Simulation summary

When monoclinic Au3SrGe2 [C2/m] is calculated with r²SCAN, the calculated band gap is 0.00 eV.
When tetragonal Ni2ScSi2 [P4/nmm] is calculated with r²SCAN, the bulk modulus is 161 GPa.
We ran r²SCAN on Mg2Ir2Zn [P4/mbm] and found that its field gradient Vzz (Mg) is 2.43 ×10²¹ V/m², its field gradient's asymmetry (Mg) is 0.65, its quadrupole coupling size (Mg) is 11.7 MHz, its highest NQR line (Mg) is 3.28 MHz, its field gradient Vzz (Zn) is 12.7 ×10²¹ V/m² and its field gradient's asymmetry (Zn) is 0.00.
We ran r²SCAN on monoclinic Ga2Au2Ni [P21/m] and found that its mean Bader charge (Ni) is -0.12 e, its mean Bader charge (Au) is -0.58 e and its mean Bader charge (Ga) is 0.63 e.
We ran r²SCAN+rVV10 on monoclinic Y2SrTe4 [P2/m] and found that its volume is 36.4 Å³/atom.
We ran r²SCAN on hexagonal Al3Ir2CoZr3 [P-62m] and found that its resistivity times mean free path along worst axis is 32.2 ×10⁻¹⁶ Ω m².
We ran r²SCAN on tetragonal V4C [I41/amd] and found that its volume is 11.8 Å³/atom.
We ran r²SCAN on BaPdAg2In4 [R-3m] and found that its reflectance (450 nm) is 55 %, its reflectance (550 nm) is 59 %, its reflectance (633 nm) is 61 % and its reflectance (650 nm) is 60 %.
We ran r²SCAN+rVV10 on orthorhombic NbAgCs2Se4 [Fddd] and found that its distance to the next valence band is 0.00 eV.
When rhombohedral SrTlSeCl [R3m] is calculated with r²SCAN+rVV10, the distance to the next valence band is 0.37 eV.
We ran r²SCAN on La4Ir3Ga16 [P4/mmm] and found that its reflectance (450 nm) is 52 %, its reflectance (550 nm) is 57 %, its reflectance (633 nm) is 58 % and its reflectance (650 nm) is 59 %.
We ran r²SCAN+rVV10 on tetragonal VCu2Se4 [P-42m] and found that its shear modulus is 12.1 GPa, its Young's modulus is 31.6 GPa, its Poisson ratio is 0.31, its density is 5.09 g/cm³, its hydrostatic bulk modulus is 24.1 GPa and its universal anisotropy index is 3.3.